First-principles data

According to HSE06 hybrid DFT, an H interstitial near where SiO₂ meets the (1-100) face of GaN (0.1 Å into the amorphous SiO2 from interface 1, bonded to 1 O at charge +1, bonded to 1 Si at charge -1, Fermi level at the VBM of GaN, against H2 molecules) (remark: one site in one model; the H stays a proton, with its electrons on the stack's own atoms; not checked against measurements) has a formation energy of the defect with charge q = 0 of 0.81 eV.

At the optB88-vdW//rev-vdW-DF2 level, CN on Si-precovered (17.7 nm⁻²), Si-terminated Mo₃Si(110) (1.35 nm² cell) (remark: the same calculation in rev-vdW-DF2 missed its lab check on clean surfaces; the surface itself rearranges; the search may have missed a lower arrangement of the layer) shows an energy of formation from CH₄(g), NH₃(g) and H₂(g) of 2.40 eV and a weakening of adsorption relative to the clean surface (positive if weaker) of -0.07 eV.

At the RPBE//rev-vdW-DF2 level, Me-amd adsorbed on Ru(10-15) precovered with 13.3 O per nm² (1.35 nm² cell, Me-amd: N,N'-dimethylacetamidinate) (remark: the same calculation in rev-vdW-DF2 missed its lab check on clean surfaces; the layer rearranges into a higher form than its reference, and a lower one may exist; the search may have missed a lower arrangement of the layer) shows an energy of formation from CH₄(g), NH₃(g) and H₂(g) of 5.75 eV and a weakening of adsorption relative to the clean surface (positive if weaker) of 1.72 eV.

According to DD-PBE0, interstitial O in amorphous InGaZnO₄ (cooling rate of 270 × 10¹² K/s) (at a site where it rests at charge 0 as a peroxide ion, with O bonded to Zn at 2.01 Å, Zn at 2.05 Å, In at 2.34 Å, and O bonded to Zn at 2.06 Å, Ga at 2.14 Å, Fermi level at the conduction band minimum, against ½O2) (remark: a learned potential made the glass; not checked against measurements, and a related check on crystals missed; one site in one model) has a formation energy at charge -2 of -2.02 eV.

At the r2SCAN meta-GGA level, C replacing Al near the interface of an amorphous Al₂O₃ layer on amorphous InGaZnO₄ (0.1 Å into the amorphous Al2O3 from interface 2, at a site bonded to 4 O, Fermi level at the VBM of amorphous InGaZnO4, against graphite and fcc Al) (remark: one site in one model; includes a wider rearrangement of the stack; not converged with the cell's size; not checked against measurements) shows a formation energy of the defect with charge q = +1 of 4.00 eV.

At the HSE06 hybrid DFT level, O_i point defect near the interface of a-Al₂O₃ on a-In₃GaZn₂O₈ (2.6 Å into the amorphous In3GaZn2O8 from interface 2, bonded to 1 O + 1 Zn at charge +1, bonded to 1 Ga + 1 In + 1 Zn at charge -2, Fermi level at the VBM of amorphous In3GaZn2O8, against O2 molecules) (remark: one site in one model; not converged with the cell's size; not checked against measurements) shows a formation energy of the defect with charge q = +1 of -0.08 eV.

According to RPBE//rev-vdW-DF2, CHOH adsorbed on θ-CuAl₂(101) (Al/Cu-terminated) (remark: the same calculation in rev-vdW-DF2 missed its lab check) has an energy of formation from CH₄(g), H₂O(g) and H₂(g) of 2.50 eV.

According to rev-vdW-DF2, Me-amd adsorbed on Co/Si-terminated CoSi2(110) (Me-amd: N,N'-dimethylacetamidinate) (remark: this method missed its lab check) has an energy of formation from CH₄(g), NH₃(g) and H₂(g) of 2.67 eV.

According to HSE06 hybrid DFT, C replacing Hf near the interface of an amorphous HfO₂ layer on amorphous SiO₂ (0.1 Å into the amorphous SiO2 from interface 2, at a site bonded to 7 O, Fermi level at the VBM of amorphous HfO2, against graphite and hcp Hf) (remark: one site in one model; includes a wider rearrangement of the stack; not converged with the cell's size; a hybrid's energy for a metal is a doubtful reference; not checked against measurements) has a formation energy of the defect with charge q = 0 of 7.75 eV, a formation energy of the defect with charge q = -1 of 12.42 eV, a formation energy of the defect with charge q = -2 of 15.21 eV, a formation energy of the defect with charge q = -3 of 20.51 eV and a formation energy of the defect with charge q = -4 of 24.72 eV.

At the HSE06 hybrid DFT level, an interstitial C atom close to the interface between SiO₂ and 4H-SiC(1-100) (5.1 Å into the amorphous SiO2 from interface 2, bonded to 1 O + 1 Si at charge +2, bonded to 1 O + 2 Si at charge -2, Fermi level at the VBM of 4H-SiC, against graphite) (remark: one site in one model; includes a wider rearrangement of the stack; its depth differs with its charge; not checked against measurements) shows a formation energy of the defect with charge q = -1 of 7.55 eV and a formation energy of the defect with charge q = -2 of 12.16 eV.

According to HISS, Ga on As's site near the interface of pseudomorphic In0.5Ga0.5As on InP(001) (3.8 Å into the In0.5Ga0.5As from interface 1, at a site bonded to 2 Ga + 2 In, Fermi level at the VBM of In0.5Ga0.5As, against α-Ga and grey As) (remark: one site in one model; a hybrid's energy for a metal is a doubtful reference; not checked against measurements) has a formation energy of the defect with charge q = +2 of 2.65 eV, a formation energy of the defect with charge q = +1 of 2.40 eV, a formation energy of the defect with charge q = 0 of 2.46 eV, a formation energy of the defect with charge q = -1 of 2.99 eV and a formation energy of the defect with charge q = -2 of 3.90 eV.

According to rev-vdW-DF2, AlCl₄ adsorbate on Al/Cu-terminated η2-CuAl(001) slab (axes b < c < a) (remark: this method missed its lab check; some starts fell apart, so it may be short-lived) has a formation energy relative to Al(s), HCl(g) and H₂(g) of -6.70 eV.

According to RPBE//rev-vdW-DF2, atomic Ir adsorbed on Si-terminated IrSi(011) (axes b < a < c) precovered with 16.5 Si per nm² (1.57 nm² cell) (remark: the same calculation in rev-vdW-DF2 missed its lab check on clean surfaces; the surface itself rearranges) has an E_form relative to bulk Ir of -1.17 eV and a weakening of adsorption relative to the clean surface (positive if weaker) of -2.25 eV.

At the HISS level, an H interstitial near where Al₂O₃ meets the (0001) face of Al₀.₂₅Ga₀.₇₅N (0.9 Å into the Al0.25Ga0.75N from interface 2, the N face, (000-1), of Al0.25Ga0.75N against Al2O3, bonded to 1 N at charge +1, bonded to 2 Al at charge -1, Fermi level at the VBM of Al0.25Ga0.75N, against H2 molecules) (remark: one site in one model; not checked against measurements) shows a formation energy of the defect with charge q = +1 of -2.84 eV.

According to optB88-vdW//rev-vdW-DF2, the SiH₃SiHSiH₃/TiSi(210) adsorption system (Si-terminated surface, crystal axes chosen so that b < c < a) (remark: the same calculation in rev-vdW-DF2 missed its lab check; an adsorbate has partly split) has a ΔE_form (ref. SiH₄(g) and H₂(g)) of -2.10 eV.

At the r²SCAN+rVV10//rev-vdW-DF2 level, CH on Si-precovered (7.9 nm⁻²), Si-terminated TaSi₂(10-12) (1.53 nm² cell) (remark: the same calculation in rev-vdW-DF2 missed its lab check on clean surfaces) shows a ΔE_form (ref. CH₄(g) and H₂(g)) of 1.01 eV and a weakening of adsorption relative to the clean surface (positive if weaker) of 0.24 eV.

According to rev-vdW-DF2, atomic H adsorbed on Mo(110) precovered with 1.7 PhMe per nm² (1.75 nm² cell) (remark: this method missed its lab check on clean surfaces; the search may have missed a lower arrangement of the layer) has a ΔE_form, H₂(g) reference of -0.73 eV.

At the RPBE//rev-vdW-DF2 level, SiH3SiHSiH3 adsorbed on Sc/Si-terminated ScSi(010) (axes c < a < b) (remark: the same calculation in rev-vdW-DF2 missed its lab check) shows a ΔE_form (ref. SiH₄(g) and H₂(g)) of -0.79 eV.

At the optB88-vdW//rev-vdW-DF2 level, atomic Si adsorbed on Rh(211) precovered with 3.7 Si per nm² (1.07 nm² cell) (remark: the same calculation in rev-vdW-DF2 missed its lab check on clean surfaces) shows a ΔE_form (ref. SiH₄(g) and H₂(g)) of -1.58 eV and a weakening of adsorption relative to the clean surface (positive if weaker) of 0.71 eV.

At the r2SCAN meta-GGA level, O_i point defect near the interface of a-HfO₂ on a-In₂O₃ (6.8 Å into the amorphous In2O3 from interface 1, bonded to 1 In + 2 O at charge +2, bonded to 4 In at charge -2, Fermi level at the VBM of amorphous In2O3, against O2 molecules) (remark: one site in one model; includes a wider rearrangement of the stack; its depth differs with its charge; not checked against measurements) shows a formation energy of the defect with charge q = -2 of 3.40 eV.

According to r2SCAN meta-GGA, interstitial H near the SiO₂/Si(110) interface (1.3 Å into the amorphous SiO2 from interface 1, bonded to 2 Si at charge +1, bonded to 1 Si at charge -1, Fermi level at the VBM of Si, against H2 molecules) (remark: one site in one model; its rebonding leaves an atom further out short of a bond; not checked against measurements) has a formation energy of the defect with charge q = 0 of 1.32 eV and a formation energy of the defect with charge q = -1 of 1.73 eV.

At the r2SCAN meta-GGA level, interstitial H near the interface of orthorhombic Hf0.5Zr0.5O2(100) on amorphous SiO2 (1.8 Å into the amorphous SiO2 from interface 1, bonded to 1 O at charge +1, bonded to 1 Si at charge -1, Fermi level at the VBM of orthorhombic Hf0.5Zr0.5O2, against H2 molecules) (remark: one site in one model; its depth differs with its charge; not checked against measurements) shows a formation energy of the defect with charge q = +1 of -2.98 eV and a formation energy of the defect with charge q = -1 of 3.46 eV.

According to HISS, Cl interstitial in amorphous In-Ga-Zn-O (In:Ga:Zn = 5:1:6) (at a site where it rests at charge -1 as a chloride ion, with Cl bonded to Zn at 2.34 Å, Zn at 2.43 Å, Zn at 2.51 Å, Fermi level at the conduction band minimum, against ½Cl2) (remark: a learned potential made the glass; not checked against measurements; one site in one model; includes a lasting rearrangement of the glass) has a formation energy at charge -1 of -1.21 eV.

According to rev-vdW-DF2, Si/Ti-terminated Ti₅Si₃(0001) with adsorbed SiH₂OCH(CH₃)₂ (remark: this method missed its lab check; the program warned about an electronic state) has a reaction energy of formation from gaseous CH₄, H₂O, SiH₄ and H₂ of -1.20 eV.